Simulation summary

Within PBEsol+DMFT, a neutral missing Sc atom (VSc) (4-fold site) in Cu1 S8 Sc5 in F$\bar{4}$3m (28-atom supercell) is found to have a largest paramagnetic-state d-shell local moment at long times of 0.002 μ_B and a largest equal-time local magnetic moment of any d shell of 0.203 μ_B.
Within PBEsol+DMFT, a neutral O self-interstitial (O$_{i}$) in F1 Li1 Ni1 O4 S1 in P$\bar{1}$ (32-atom supercell) is found to have a largest paramagnetic-state d-shell local moment at long times of 1.908 μ_B and a largest equal-time local magnetic moment of any d shell of 1.933 μ_B.
A neutral Au-on-Ni antisite defect (AuNi) in Au1 Ni4 S8 in F$\bar{4}$3m (26-atom supercell) was studied in PBEsol+DMFT, where its largest paramagnetic-state d-shell local moment at long times equals 0.165 μ_B and its largest equal-time local magnetic moment of any d shell equals 1.127 μ_B.
Ru substituting for Ir in Ti2IrAl3 in P63/mmc (1 in 6) was studied in PBEsol+DMFT, where its largest paramagnetic-state d-shell local moment at long times equals 0.427 μ_B and its largest equal-time local magnetic moment of any d shell equals 1.666 μ_B.
Hf3 In3 Pd2 in P$\bar{6}$2m was studied in PBEsol+DMFT, where its largest paramagnetic-state d-shell local moment at long times equals 0.026 μ_B, its largest equal-time local magnetic moment of any d shell equals 0.835 μ_B and its m*/m$_{band}$ equals 1.007.
A neutral Co-on-Ti antisite defect (CoTi) (site 2 of 2) in Al1 Co2 Ga1 Mn2 Ti2 in P$\bar{4}$m2 (32-atom supercell) was studied in PBEsol+DMFT, where its largest paramagnetic-state d-shell local moment at long times equals 2.107 μ_B and its largest equal-time local magnetic moment of any d shell equals 2.732 μ_B.
Within PBEsol+DMFT, Co1 Ru1 Sc1 Zr1 (110) in F$\bar{4}$3m (4.5 Å thick) is found to have a largest paramagnetic-state d-shell local moment at long times of 0.240 μ_B, a largest equal-time local magnetic moment of any d shell of 1.470 μ_B and a m*/m$_{band}$ of 1.186.
Within PBEsol+DMFT, elpasolite K$_2$NaCrF$_6$ is found to have a largest paramagnetic-state d-shell local moment at long times of 2.925 μ_B and a largest equal-time local magnetic moment of any d shell of 3.009 μ_B.